platinum ruthenium nickel silicide (Pt2RuNiSi4) (Pm)
functional: LDA
remark: doubtful: it includes the strain energy of another functional's geometry
formation enthalpy: -0.6 eV atom⁻¹

V3S2Se4, two-dimensional (2D) nanosheet, constrained to the Sn3S2Se4 lattice
functional: LDA
density of electronic states g(E) within roughly 0.2 eV on either side of the Fermi level: 0.882 states/eV per atom
spin polarization ratio near the Fermi energy: 65.65 %
maximum spin magnetic moment on a single atom: 1.425 Bohr magnetons

Ga2AlAs2Sb (P3m1)
functional: PBEsol
mean atomic volume: 25 Å^3/atom

SrPbTi2O6 (P4/mmm), -1% biaxial strain in the (001) plane
functional: LDA
mean atomic volume: 11 Å^3/atom